Calculations on the gas-phase reaction Hf(NMe2)3(OiPr) → HfH(NMe2)3 + Me2CO with r2SCAN-D4//PBE0-D3(BJ) (remark: not checked against measurements) yield an enthalpy change of the reaction at 298 K of 216.8 kJ mol⁻¹.
Calculations on tetragonal P42/nmc ZrO2 with Gd substituting 3.12% of the cation sites and F substituting 1.56% of the anion sites (stress-free, Zr31GdO63F SQS supercell, one configuration) with HSE06 (remark: the same calculation in r2SCAN+rVV10 missed its lab check) yield a direction-averaged clamped-strain static permittivity of 56.1, a lowest principal static dielectric constant at constant strain of 18.7, an ε2^S (static, ε1^S ≤ ε2^S ≤ ε3^S, principal values) of 71.1 and a largest principal static εr at constant strain of 78.5.
Calculations on the gas-phase dissociative ionization e⁻ + SiH2(py) → SiH(py) + H⁺ + 2 e⁻ (py: pyridine) with PBE0-D3(BJ)//ωB97X-D3(BJ) (remark: not checked against measurements) yield a 0 K thermochemical limit for the reaction of 16.50 eV.
With RPBE + a Boltzmann size-effect model, we obtain for Ni2CaP2 (I4/mmm, tetragonal) (no grain boundaries, completely diffuse surface scattering, orientation average) (remark: not checked against measurements; its bulk resistivity comes from a calculation that missed its lab check) a square-wire resistivity at 295 K and 5 nm linewidth of 42.6 micro-ohm cm, a square-wire resistivity at 295 K and 10 nm linewidth of 29.4 micro-ohm cm, a square-wire resistivity at 295 K and 20 nm linewidth of 22.6 micro-ohm cm and a square-wire resistivity at 295 K and 50 nm linewidth of 18.6 micro-ohm cm.